First-principles data

normal Ge–Ge bond carrying 2 additional H atoms close to the interface of GeO2 on Ge(001), d_int = 1.1 Å (in Ge, from interface #1) | HISS (remark: one site in one model; one charge is only metastable; the passivant doesn't stay bonded at the defect; its depth differs with its charge; the same calculation in HSE06 missed its lab check) | ε(+1/0) − E_VBM, Ge: -0.22 eV
B(CH3)(OH)2 + H2O → B(OH)3 + CH4 protolysis transition state in the gas phase, singlet reaction channel | ωB97X-D3(BJ) | r(B–C) for the bond being broken: 1.83 angstrom | order of the breaking boron-carbon bond from Mayer analysis: 0.72 | r(H–O) for the bond being broken: 1.21 angstrom | order of the breaking hydrogen-oxygen bond from Mayer analysis: 0.47 | forming B–O bond length: 1.61 angstrom | Mayer bond order of the developing boron–oxygen bond: 0.73
Mo diffusion along the coincidence interface of Ru(0001) with Ti-terminated TiN(111), matched at 16:13 surface cells, rotated by 13.9°, TiN strained by 0.3% and 0.3% | r²SCAN (remark: this method missed its lab check; an idealized interface) | activation enthalpy of diffusion in the [2-1-10] direction, including any defect formation enthalpy: 4.20 eV | activation enthalpy of diffusion in the [01-10] direction, including any defect formation enthalpy: 4.20 eV | activation energy in the easiest direction minus the bulk value: -1.06 eV | Qgb,min − Q_bulk + E_seg: -1.17 eV
cubic In2O3, zinc–gallium defect pair (ZnIn–GaIn), net charge -1, on 6-fold In (In–O distance 2.18 Å) and 6-fold In (In–O distances 2.13 to 2.23 Å) sites | r²SCAN | O Bader charge averaged over 2 atoms located 1.4 Å from the center of the defect: -1.29 e | Q_O (Bader, single atom at r = 2.6 Å from the defect centre): -1.29 e | Q_O (Bader, single atom at r = 2.7 Å from the defect centre): -1.28 e | O Bader charge averaged over 2 atoms located 2.8 Å from the center of the defect: -1.29 e | In Bader charge averaged over 2 atoms located 2.8 Å from the center of the defect: 1.93 e | Q_O (Bader, single atom at r = 3.1 Å from the defect centre): -1.28 e
anatase TiO2, nickel incorporated on the titanium sublattice (NiTi), total spin moment of 1 μB in the +1 charge state and 0 μB in the 0 charge state | DD-r2SCAN (remark: the same atoms are lower as another defect; a lower electronic state was found; the host also self-traps holes; from an extrapolated curve; such barriers missed their lab check, and real ones can be far lower) | height of the crossing point above the initial-state minimum in the configuration coordinate diagram, hole capture at q = 0: 0.01 eV | Marcus barrier for valence-band hole capture by the 0 charge state: 0.01 eV
the reaction Co(CH3N(CH3)CH2CHN(CH3)CH3)Cl* → CoCl* + CH3N(CH3)CH2CHN(CH3)CH3* on Co(0001) | rev-vdW-DF2 (remark: an earlier saddle may be higher) | r(Co···C) of the scissile bond in the transition structure: 2.53 angstrom | magnitude of the imaginary frequency at the transition state in the rigid-slab approximation: 108 cm-1 | net QTAIM charge on the adsorbate in the transition state: -0.40 e | ΔZPE‡ (forward): -0.07 eV
NiAl (Pm-3m), iridium diffusing by the vacancy mechanism, on the Ni sublattice, in a pair with one Ni vacancy | optB86b-vdW on r2SCAN geometries (remark: not checked against measurements) | solute–vacancy binding enthalpy at 0 K (positive when the pair is bound): 0.06 eV
tetragonal SrTiO3 (I4/mcm), Hg on Ti's site, net spin 0 μB at charge +2 and 1 μB at charge +1 | HISS (remark: one charge is never the lowest (negative U); depends on the cell's size; may include a distortion of the host itself; this method missed its lab check) | transition level ε(2+/1+) measured from the VBM: 1.49 eV | transition level ε(2+/1+) measured down from the CBM: 2.57 eV
InAlP2 (P-4m2) doped with carbon to 6.8×10²⁰ cm⁻³ (6.25% of the indium sites), chemically ordered alloy, neutral supercell dopants, host r2SCAN lattice constants, m site symmetry, SOC neglected | r²SCAN (remark: not checked against measurements; another form is close in energy, and other methods may prefer it) | theoretical band-centre energy of the second-lowest majority-spin gap-state band, referenced to the VBM: 1.85 eV | theoretical E_min − E_VBM of the second-lowest majority-spin impurity band in the gap: 1.63 eV | theoretical upper band edge of the second-lowest majority-spin defect band in the gap, relative to the valence band top: 1.94 eV | electron occupancy of the next-to-lowest majority-spin impurity band in the gap: 0.0 % | percentage of the second-lowest majority-spin gap impurity band residing on the C atom: 12 % | projection of the second-lowest majority-spin in-gap impurity band onto the atoms adjacent to C: 26 %
O_i at the Σ9(114)[1-10] STGB in bcc Mo, coverage of 1 O per 0.21 nm² of grain boundary, loaded in tension perpendicular to the boundary at 0 K without Poisson contraction, 36-site bicrystal supercell with a smallest lateral dimension of 4.5 Å and boundaries separated by 14 Å, strain referenced to the pristine bicrystal's length | r²SCAN (remark: not fully relaxed) | maximum void radius under 18% tensile strain, atomic radii not subtracted: 2.8 angstrom | maximum interatomic lateral slip at 18% strain: 2.2 angstrom
amorphous In-Ga-Zn oxide (In:Ga:Zn = 5:1:3), O atom (bonded to 3 In and 2 Zn; to 2 In and 2 Zn without the defect; 2.80 Å from the defect) at an O vacancy with one H 3.7 Å away (charge +1; as H on metal; the missing O was bonded to 3 In and 1 Zn; the metals nearest to the vacant site are Zn at 1.6 Å, In at 2.1 Å, In at 2.6 Å, Zn at 3.0 Å and In at 3.0 Å) | LAK on r2SCAN geometries (remark: such values missed their lab check; a learned potential made the glass) | oxygen-17 quadrupolar coupling C_Q: -1.57 MHz
NbSi2 (P6222), nickel diffusing by the vacancy mechanism, substitutional on the Si site, paired with a Si vacancy, chemical potentials limited by the elemental phases or spontaneous vacancy formation, competing compounds neglected | r²SCAN (remark: this method missed its lab check; diffusion in real samples may be far faster) | diffusion activation energy at the equilibrium vacancy concentration under Nb-rich conditions: 2.36 eV | diffusion activation energy at the equilibrium vacancy concentration under Si-rich conditions: 3.16 eV
CH3CH(CH3)OH on the Ru(0001) surface at a hexafluoroacetylacetonate precoverage of 1.3 nm⁻², 1.59 nm² cell, hfac: hexafluoroacetylacetonate | rev-vdW-DF2 (remark: this method missed its lab check on clean surfaces) | adsorption energy ΔE_ads (exothermic negative): -1.40 eV
Au (Fm-3m), freestanding 1.19-nm-thick (111)-oriented thin film, 5 atomic planes, ordered array of 6.8 N adatoms per nm² on the upper surface, at 300 K, current flow in the [10-1] direction | PBEsol + non-self-consistent spin-orbit coupling on rescaled r2SCAN geometries (remark: not checked against measurements) | G_ball/W: 8.04 G₀/nm | ballistic conductance normalised to cross-sectional area: 0.528 ×10¹⁵ S/m² | ballistic G/A as a fraction of the bulk value: 0.577 | electrical conductivity normalized to the bulk value for the same constant relaxation time: 0.396 | ballistic conductance relative to the clean film along the same crystal direction: 0.558
rearranged form of bare C54-TiSi2(001), after adsorbing 11.5 O per nm², reaction H2O(g) → O(surface) + H2(g), 1.57 nm^2 surface supercell | RPBE//r2SCAN+rVV10 (remark: not checked against measurements; a rebuilt layer, which a real surface needn't reach; r2SCAN+rVV10's magnetism here may be an artefact) | mean energy change of the reaction on going from zero to this coverage: -1.17 eV
a single P adatom on monolayer 1T-HfS2 | HSE06+D3(BJ)//r2SCAN+rVV10 (remark: not checked against measurements) | adsorption energy referenced to the isolated gas-phase atom (negative if bound): -1.348 eV